First-principles data

Within optB88-vdW//rev-vdW-DF2, RuCl2(CO)3 adsorbed on Ru/Si-terminated CsCl-type RuSi(110) precovered with 16.5 Ru per nm² (0.97 nm² cell) (remark: the same calculation in rev-vdW-DF2 missed its lab check on clean surfaces; the program warned about an electronic state; an adsorbed state may be short-lived; it may split as it lands) is found to have an adsorption energy (negative if bound) of -5.83 eV and a change in adsorption energy from the clean surface (positive if weaker) of -2.74 eV.

polar o-ZrO2 with 12.5% of the cations replaced by Y and 3.12% of the O sites left vacant as compensation ((111) film at +2% biaxial strain, one quasi-random Zr28Y4O62 cell) was studied in r2SCAN+rVV10 (remark: the polar phase is strongly distorted; a more distorted form of the stress-free polar phase is lower), where its effective coordination number of Y equals 6.9.

F on O's site next to Lu on Hf's site in monoclinic HfO2 (P21/c) (charge +1, spin 1/2, on the O site with 3 Hf at a mean 2.08 Å, about C1 symmetry, nucleus: Lu with 6 O at 2.14 to 2.38 Å and 1 F at 2.22 Å, part of the defect, 2.38 Å from the atom with the most spin) was studied in HSE06 hybrid DFT (remark: the isotropic part lacks core polarization), where its principal ¹⁷⁵Lu hyperfine value (smallest in size) equals -7.52 MHz, its principal ¹⁷⁵Lu hyperfine value (middle in size) equals -22.6 MHz and its principal ¹⁷⁵Lu hyperfine value (largest in size) equals -23.6 MHz.

Within r2SCAN ΔSCF on r2SCAN+rVV10 geometries, a Hf atom (in Cl2Hf; bonded to 2 Cl, and to 4 O of the surface) of the adsorbed product of the step O-H* + O-HfCl3* → (O)2HfCl2* + HCl (earlier: HfCl4 binds at O-H and loses Cl as HCl) on surface-hydroxylated m-ZrO2(-111) (4.5 OH_br/nm²) (coverage 0.75 per nm²) (remark: not checked against measurements; the product may have lower forms; less sure for a transition metal in a compound) is found to have a core-level Hf 4f7/2 binding-energy shift (relative to Hf bonded to 4 Cl in gaseous HfCl4) of -3.79 eV, an initial-state part of the Hf 4f7/2 shift (relative to Hf bonded to 4 Cl in gaseous HfCl4) of -2.60 eV and a final-state (screening) part of the Hf 4f7/2 shift (relative to Hf bonded to 4 Cl in gaseous HfCl4) of -1.19 eV.

A Ga atom (bonded to 5 O; 3.78 Å from the defect) at an O vacancy holding one H (charge +1; as H on metal; the missing O was bonded to 3 Ga; nearest metals Ga at 1.9 Å, Ga at 1.9 Å, Ga at 2.2 Å, Ga at 3.2 Å and Ga at 3.4 Å) in Ga2O3 with an amorphous structure was studied in r2SCAN meta-GGA (remark: not checked against measurements; a learned potential made the glass; without the cell's charged background, about 0.2 eV higher per unit of positive charge; with the core hole its sign may differ), where its initial-state Ga 1s binding-energy shift (relative to its element's mean in the defect-free film) equals 0.37 eV and its initial-state Ga 1s binding-energy shift (relative to the same atom without the defect) equals 0.39 eV.

Within transition-state theory on r2SCAN+rVV10, the etch step (*Ge)2(*GeH)Si(OH) + HF(g) → (*Ge)(*GeH)SiF(OH) + *GeH (HF breaking the Si-Ge back bond) on dimer-reconstructed (100) face of Si0.5Ge0.5 with OH bound to each dimer's silicon atom and H to its germanium partner, alternating sides along the row (at the Si that starts bonded to O at 1.66, Ge at 2.38, Ge at 2.39 and Ge at 2.46 Å, whose 2.38 Å bond breaks, 1.22 nm² cell) (remark: this method missed its lab check on barriers; one random arrangement of the alloy) is found to have a log10 of the rate of crossing the barrier in s⁻¹ (from the gas at 1 Torr, per free site, 250 °C) of -6.5, a log10 of the rate of crossing the barrier in s⁻¹ (from the gas at 1 Torr, per free site, 600 °C) of -2.7, a log10 of the rate constant of crossing the barrier in s⁻¹ (from the adsorbed state, 25 °C) of -14.1, a log10 of the rate constant of crossing the barrier in s⁻¹ (from the adsorbed state, 250 °C) of -2.5 and a log10 of the rate constant of crossing the barrier in s⁻¹ (from the adsorbed state, 600 °C) of 3.7.

H3O⁺-assisted hydrolysis of Si(CH3)(OH)2–OSiH3 (a cluster mimicking low-k organosilica) at the Si–O bond in water (no further explicit waters, etchant at 1 mol/L, associative path) was studied in ωB97M-V/SMD//B3LYP-D4 (remark: this method missed its lab check; with so few waters the separated reactants lie too high, so the etchant seems too reactive), where its Gibbs energy of the reactant complex relative to the separated reactants (25 °C) equals -7.2 kJ/mol, its Gibbs energy of the first transition state relative to the separated reactants (Si-O forms, 25 °C) equals 62.3 kJ/mol, its Gibbs energy of the intermediate relative to the separated reactants (adduct, 25 °C) equals 50.7 kJ/mol, its Gibbs energy of the second transition state relative to the separated reactants (Si-O breaks, 25 °C) equals 54.8 kJ/mol and its Gibbs energy of the product complex relative to the separated reactants (25 °C) equals 24.5 kJ/mol.

Within r2SCAN+rVV10, rs-CaO (16-f.u. supercell, 8 Ca replaced with Sr) (one quasi-random cell, stress-free, space group P1) (remark: not checked against measurements) is found to have an effective coordination number of Ca of 6, a largest displacement of Ca from its ideal site of 0.06 Å and a largest displacement of O from its ideal site of 0.12 Å.

A Zn atom (bonded to 4 O at 1.93 to 2.04 Å) in amorphous oxide with a metal composition of In:Ga:Zn = 5:1:3 (defect-free, quenched sample 6) was studied in HSE06 on r2SCAN geometries (remark: such values missed their lab check; a learned potential made the glass), where its quadrupole coupling C_Q of ⁶⁷Zn equals 20.6 MHz.

Within G0W0@ωB97X-D3(BJ)//ωB97X-D3(BJ), gaseous ZnEtPh (name: ethyl(phenyl)zinc) (remark: not checked against measurements) is found to have a binding energy of occupied level 14 (counted from the highest, with levels of like energy grouped) of 16.6 eV, a binding energy of occupied level 15 (counted from the highest, with levels of like energy grouped) of 17.0 eV, a binding energy of occupied level 16 (counted from the highest, with levels of like energy grouped) of 19.2 eV, a binding energy of occupied level 17 (counted from the highest, with levels of like energy grouped) of 19.9 eV, a binding energy of occupied level 18 (counted from the highest, with levels of like energy grouped) of 23.2 eV and a binding energy of occupied level 19 (counted from the highest, with levels of like energy grouped) of 23.7 eV.

The reaction HI(g) → I(surface) + 1/2 H2(g) on initially bare Si(100), with buckled dimers (p(2×2)), after adsorbing 1.7 I per nm² (1.18 nm² cell) was studied in HSE06//r2SCAN+rVV10 (remark: r2SCAN+rVV10 missed its lab check on metals), where its mean reaction energy (from zero up to this coverage) equals -1.76 eV.

Within HSE06 on r2SCAN geometries, an O atom (bonded to 3 In and 1 Ga at 2.03 to 2.21 Å) in amorphous In-Ga oxide (In:Ga = 3:1) (defect-free, quenched sample 8) (remark: such values missed their lab check; a learned potential made the glass) is found to have a quadrupole coupling C_Q of ¹⁷O of 2.35 MHz.

The reaction Al-O + HCl → Al-Cl + H-O of one molecule with one Al-O bond in amorphous-phase Al2SiO5 (at one 1.75 Å bond picked as typical, with the attacked Al bonded to 4 O, and the leaving O to 1 Si and 2 Al at angles of 116° and 150° to the bond) was studied in PBE0-D3(BJ) on r2SCAN+rVV10 geometries (remark: the same calculation in r2SCAN+rVV10 missed its lab check on reaction energies; a learned potential made the glass; other bonds change too; the search is unsure in glasses with a metal; the attacked bond doesn't fully break), where its reaction energy (from the free gas and the empty glass, negative if favourable) equals 2.35 eV.

A C atom (bonded to H, 2 C and Ru; one of 5 alike) of intact adsorbed (benzene)(1,3-cyclohexadiene)ruthenium on Ru(0001) with a quarter monolayer of atomic oxygen adsorbed at hcp hollows in a (2×2) arrangement (coverage 0.99 per nm²) was studied in RPBE ΔSCF on r2SCAN+rVV10 geometries (remark: not checked against measurements; partly dissociated, with a bond stretched by over 18%; at best metastable, as a reacted form is lower), where its core-level C 1s binding-energy shift (relative to C bonded to H, 2 C and Ru in gaseous Ru(C6H6)(chd), a weighted mean over 10 such atoms, after adding the adsorbate-free surface's work function) equals -0.21 eV.

Within DD-PBE0 + transition-state theory with r2SCAN prefactors, interstitial hydrogen in amorphous indium tin zinc oxide (In:Sn:Zn = 1:1:1) (150-atom sample no. 1) (remark: a learned potential made the glass; the activation energy is too high, to judge by measurements on In-Ga-Zn oxides) is found to have an activation energy of the defect's diffusivity (charge +1, 100 to 400 °C) of 1.49 eV and a log10 of the diffusivity's Arrhenius prefactor in cm²/s (charge +1, 100 to 400 °C) of -1.6.

Ni3Al (Pm-3m) (L12 structure, in shear on (111) along [-1-12], other stresses relaxed) was studied in DFT (PBEsol) (remark: past the first instability in PBEsol), where its strain normal to the plane (at 17.5% shear strain) equals 2.1 %, its strain normal to the plane (at 21% shear strain) equals 3.2 %, its strain normal to the plane (at 24.5% shear strain) equals 4.4 %, its strain normal to the plane (at 28% shear strain) equals 5.8 %, its strain normal to the plane (at 31.5% shear strain) equals 7.3 % and its strain normal to the plane (at 35% shear strain) equals 8.7 %.

Within harmonic transition-state theory on optB88-vdW//rev-vdW-DF2, the reaction SiF3CH3* → SiF2CH3* + F* on Si-terminated ZrSi2(021) (axes c < a < b) (remark: the same calculation in rev-vdW-DF2 missed its lab check on barriers; DFT didn't follow the whole path) is found to have a log10 of the forward rate constant in s⁻¹ (200 °C) of 7.1, a log10 of the forward rate constant in s⁻¹ (300 °C) of 7.9, a log10 of the forward rate constant in s⁻¹ (400 °C) of 8.4, a log10 of the backward rate constant in s⁻¹ (300 °C, per site at unit coverages) of 3.2 and a log10 of the reaction probability per collision from the gas (300 °C) of -4.6.

the reactant complex (RC) for the ligand-exchange reaction BHBr2 + AlH3 → BH2Br + AlH2Br in the gas phase (singlet) was studied in ωB97M-V//ωB97X-D3(BJ) (remark: not checked against measurements), where its enthalpy at 298 K relative to the separated reactants equals -93.2 kJ/mol.

Within RPBE//rev-vdW-DF2, the reaction H2* → 2 H* on Al/Ir-terminated IrAl(110) precovered with 8.8 Cl per nm² (1.02 nm² cell) (remark: not checked against measurements; the surface itself rearranges) is found to have a reaction energy (each species adsorbed separately) of -0.11 eV.

Within HSE06 on r2SCAN geometries, an O atom (of a hydroxyl; neighbours Zn at 2.10 Å (which has 5 O), In at 2.21 Å (4 O), In at 2.30 Å (6 O); H at 0.968 Å; 0.97 Å from the defect) at interstitial H (charge -1; as a hydroxyl; nearest metals Zn at 2.4 Å, Zn at 2.7 Å, In at 2.7 Å, In at 2.9 Å and In at 2.9 Å) in amorphous In-Ga-Zn oxide (In:Ga:Zn = 3:1:1) (remark: such values missed their lab check; a learned potential made the glass; metals trap two of the electrons, and in HSE06 such forms are almost never as stable as charge +1; includes a lasting rearrangement of the glass) is found to have a quadrupole coupling C_Q of ¹⁷O of -6.31 MHz and a field-gradient asymmetry η of 0.30.

the gas-phase protolysis Rh(EtCp)(chd) + N2H4 → Rh(NH2NH)(chd) + EtCpH (EtCpH: 1-ethylcyclopentadiene, chd: 1,3-cyclohexadiene) was studied in ωB97M-V//ωB97X-D3(BJ) (remark: this method missed its lab check on transition metals' reaction enthalpies), where its reaction enthalpy at 298 K equals 150.4 kJ/mol, its Gibbs energy of reaction at 100 °C and 1 bar equals 140.6 kJ/mol, its Gibbs energy of reaction at 200 °C and 1 bar equals 137.7 kJ/mol, its Gibbs energy of reaction at 300 °C and 1 bar equals 134.7 kJ/mol and its Gibbs energy of reaction at 400 °C and 1 bar equals 131.6 kJ/mol.

the attack of aqueous F⁻, accompanied by NH4⁺, on SiGe (modeled by the GeH3-SiH3 cluster) with rupture of the Ge–Si bond (3 further explicit waters, etchant at 1 mol/L, its parts already together, an alternative to the lowest path found, direct path with no adduct) was studied in DLPNO-CCSD(T)/CBS//B3LYP-D4 plus ωB97M-V/SMD solvation (remark: this method missed its lab check; rough, as a constrained structure stands in for a saddle; ωB97M-V's barriers for Ge and SiGe are far above those from measured etch rates), where its Gibbs energy barrier at 25 °C (largest rise from the reactants or any minimum reached first) equals 188.3 kJ/mol.

Interstitial Hf in wurtzite BeO (P63mc) (in the lowest form on its migration path) was studied in r2SCAN meta-GGA (remark: a rival form or path lies close; not checked against measurements), where its relaxation volume (charge +2, Fermi level at the valence band top) equals 24.9 Å³ and its relaxation volume (charge +2, Fermi level at the conduction band bottom) equals 40.7 Å³.

A surface Al atom (bonded to 6 Al, and to Cl and Ti of the adsorbate; 0.3 Å above the adsorbate-free surface's top heavy atom) beside the adsorbed product of the step TiCl4 → TiCl3* + Cl* on clean Al(111) (coverage 0.91 per nm²) was studied in RPBE ΔSCF on r2SCAN+rVV10 geometries (remark: its lab check passed, but had no case like this; the product may have lower forms), where its core-level Al 2p3/2 binding energy (from the Fermi level, calibrated to one measured line) equals 73.13 eV and its core-level Al 2p3/2 binding-energy shift (relative to the substrate's own line) equals 0.48 eV.

Within optB88-vdW//rev-vdW-DF2, the reaction CuCl* + H* → Cu* + HCl* on Al/Cu-terminated η2-CuAl(001) (axes b < c < a) (remark: this method puts whole depositions too far uphill) is found to have a reaction energy (each species adsorbed separately) of 1.96 eV.

diffusion of F toward the bulk at the Ni/Si-terminated NiSi(010) surface (axes b < a < c, the most weakly bound atom of an adsorbed layer of 5.2 F atoms/nm² (3 per cell), with the others left on the surface, from its most stable site up to 2.15 Å deep to that 2.15 to 4.3 Å deep) was studied in r2SCAN+rVV10 + harmonic transition-state theory on rescaled rev-vdW-DF2 geometries and vibrations (remark: not checked against measurements; a host atom moved far off its site; metastable, as a structure with a displaced host atom lies lower; a whole plane shifted sideways, so it may depend on the slab's size), where its log10 of the rate constant in s⁻¹ (200 °C) equals -1.1, its log10 of the rate constant in s⁻¹ (300 °C) equals 1.3 and its log10 of the rate constant in s⁻¹ (400 °C) equals 3.0.

Within r2SCAN+rVV10, the etch step (*O)3Si(CH3) + HCl(g) → (*O)2SiCl(CH3) + *OH (HCl breaking the Si-O back bond) on α-cristobalite SiO2(101) with a surface Si-CH3 density of 4.9 nm⁻² (1.63 nm² cell) is found to have a change in the cell's outward dipole (with the products adsorbed, from the surface before the step) of -0.19 e Å.

An N atom (in C8H26HfN4; bonded to 2 C and Hf; one of 2 alike) of reacted Hf(NMe2)4 (turned into C8H26HfN4 (with H2 from the slab, on O)) on AlN(0001) surface with 3/4 of the topmost Al atoms terminated by OH and the remaining 1/4 by H2O (coverage 1.00 per nm²) was studied in r2SCAN on r2SCAN+rVV10 geometries (remark: the slab has an unscreened polarization field; the surface is metastable, as it has a lower form; other products may be lower), where its Bader charge of N (ground state) equals -1.26 e, its Bader charge of N (with the core hole, counting its charge) equals -1.20 e, its adsorbate's gain of Bader electrons with the core hole (which overstates the charge transfer) equals 0.15 and its range of the initial-state N 1s shifts over the like atoms (highest less lowest) equals 0.29 eV.

the reaction Ru(C6H6)(chd)* → Ru(cyclo[CH2CHCHCHCHCH])(C6H6)* + H* on Al-terminated RuAl(100) precovered with 1.2 chd per nm² (1.61 nm² cell, chd: 1,3-cyclohexadiene) was studied in r2SCAN+rVV10//rev-vdW-DF2 (remark: the same calculation in rev-vdW-DF2 missed its lab check on clean surfaces' barriers), where its activation barrier from the adsorbed reactant equals 1.65 eV, its energy of the transition state relative to the gas-phase reactant equals 0.82 eV and its energy of the transition state less that on the clean surface, both relative to the gas equals 0.51 eV.

Within r2SCAN+rVV10, Ge(110) terminated with 1 ML H (one per top Ge atom) and loaded with 4.4 HF/nm² (1.36 nm² cell) (remark: a rebuilt layer, which a real surface needn't reach; from a provisional projection) is found to have a mean H-Ge ICOHP (added H bonded to 1 Ge) of -6.08 eV and a mean H-Ge bond order ICOBI (added H bonded to 1 Ge) of 0.94.

an isolated slab with 6 metal-atom layers built from bulk P42/nmc Hf0.5Zr0.5O2 in the (101) orientation (indexed on a 3.6 × 3.6 × 5.2 Å cell, Hf and Zr in alternate planes, bare, doped with 1 N for O and 1 F for O per 45 Å² cell, dopants in the middle layers) was studied in LDA on r2SCAN+rVV10 geometries (remark: not checked against measurements; the doped film is only metastable), where its solution energy (taking up HF and NH3 and giving off H2O) equals 1.830 eV per N and its magnitude of the change on doping in the vacuum-level step equals 0.13 eV.

the HCl adsorbate on the RhAl(110) slab with mixed Al–Rh termination and a pre-existing O adlayer of 8.9 atoms/nm² (1.01 nm² cell) was studied in r2SCAN+rVV10//rev-vdW-DF2 (remark: the same calculation in rev-vdW-DF2 missed its lab check on clean surfaces; the surface itself rearranges; an adsorbed state may be short-lived; only a state on top of the layer, and a chemisorbed one may have been missed; may include a further rebuilding of the surface), where its adsorption energy (negative if bound) equals -0.46 eV.